Experimentally, MgO (Fm-3m) has an ionisation energy of 6.7 eV (MIES).
Task: estimate the PBEsol result for a zinc-blende magnesium oxide(110) slab (film 9.8 angstroms in thickness).
Answer: ionization energy 5.6 eV

Task: estimate the PBE+D3(BJ) result for a beta-silicon nitride(0001) slab (No. 176) (film 4.4 angstroms in thickness).
Answer: ionization energy 5.8 eV

Task: estimate the PBEsol result for a gamma-TaNO(001) slab (film 19.2 angstroms in thickness).
Answer: ionization energy 6.1 eV

Q: What does MS2 give for an orthorhombic perovskite scandium aluminate(001) slab (film 5.0 angstroms in thickness)?
A: The ionization energy is 6.1 eV.

Task: estimate the LDA result for a sheet of AlN.
Answer: ionization energy 5.6 eV

Task: estimate the PBEsol result for a CoZnOS(11-20) slab (No. 156) (film 3.4 angstroms in thickness).
Answer: ionization energy 5.0 eV

Q: What does r²SCAN give for a (010)-oriented surface of Pb₂ZrTiO₆ (PZT 50/50) (No. 38) (film 16.0 angstroms in thickness)?
A: The ionization energy is 5.7 eV.

Task: estimate the rev-vdW-DF2 result for a two-dimensional (2D) nanosheet of W₃S₄Se₂ (No. 8) (1-layer) (remark: doubtful).
Answer: ionization energy 5.4 eV